We ran r2SCAN+rVV10 on the (100) surface of Na3CoO2 (space group P42/mnm) (13.9 Å film) and found that its valence band maximum below the vacuum level is 2.5 eV.
When a (100)-oriented film of GaInN$_{2}$ (~8 Å slab cut parallel to {11-20} of the hexagonal parent structure, with Al occupying the outermost In sites) is calculated with HISS, the calculated E$_{g}$^dir is 2.813 eV.
When Pb substituting for Cu in CuH6N2Br (space group C2/c) (1 in 4) is calculated with PBEsol+D3(BJ), the net spin magnetic moment per cell is 0.998 μ_B and the maximum local spin moment is 0.370 μ_B.
We ran LDA on GaAl$_{2}$Zn$_{2}$AuY$_{3}$ (space group Amm2, No. 38) and found that its DOS within ~0.4 eV of E$_{F}$ is 0.503 states/eV per atom.
When the (010) surface of Sc6GeTe5 (space group C2/m) (18.3 Å film) is calculated with HSE06, the calculated bandgap is 0.0 eV.
We ran HSE06 on CuAg$_{5}$Mg$_{2}$ (space group Pbam, No. 55) and found that its DOS within ~0.4 eV of E$_{F}$ is 0.237 states/eV per atom.
In experiments on bulk FePd3 (Pm-3m), the band gap is 0 eV (a metal, no gap). We ran HSE06 on the (100) surface of FePd3 (space group I4/mmm) (7.7 Å film) and found that its calculated bandgap is 0.0 eV.
When the (10-11) surface of Hf6Zn7 (space group R-3m) (4.4 Å film) is calculated with r2SCAN, the DOS within ~0.2 eV of E$_{F}$ is 0.848 states/eV per atom.
We ran LDA on a (100) film of TlHF2 (about 9 Å thick (on the ordered crystal's own axes)) and found that its electron affinity (EA) is 3.7 eV.
We ran SevenNet-0 (machine-learned potential) on LuAlH6 (space group Fm-3m) and found that its VRH shear modulus G is 22.87 GPa, its E$_{VRH}$ is 59.79 GPa, its elastic constant C$_{11}$ is 125.4 GPa, its elastic constant C$_{12}$ is 14.75 GPa, its elastic constant C$_{44}$ is 11.44 GPa and its max. Γ phonon freq. (computed cell) is 2086 cm-1.
When the Al$_{2}$Co$_{3}$Si(110) surface (space group P4/mmm, No. 123) (slab thickness = 3.9 Å) is calculated with HISS, the net magnetization is 0.7 μ_B/atom.
When a (111)-oriented film of SnCu$_{3}$ (about 9 Å thick, with platinum in place of the outermost tin) is calculated with LDA, the work function is 5.3 eV.
We ran HSE06 on Sn$_{3}$CaBa$_{4}$O$_{12}$ (space group Im$\bar{3}$m, No. 229) and found that its DOS within ~0.4 eV of E$_{F}$ is 0.620 states/eV per atom.
We ran optB88-vdW on Te$_{Se}$ in MoTaS$_{3}$Se (space group R3m, No. 160) (substituted fraction x = 1/4) and found that its DOS within ~0.4 eV of E$_{F}$ is 0.396 states/eV per atom.
When In$_{Cu}$ in chalcopyrite CuBSe$_{2}$ (substituted fraction x = 1/10) is calculated with AM05 (remark: doubtful: it includes the strain energy of another functional's geometry), the substitutional energy is 2.5 eV.
When GaIn$_{3}$PAs$_{3}$ (space group P3m1, No. 156) is calculated with r2SCAN+D4, the formation energy per atom is -0.4 eV atom⁻¹.